- hcp-Ru STGB (11-24)[1-100] with Cr solute, Γ = 1/0.65 atoms/nm²: PBEsol (remark: the same calculation in r2SCAN missed its lab check) solute segregation energy to the lowest-energy site from a substitutional site in bulk Ru (negative if bound) -0.42 eV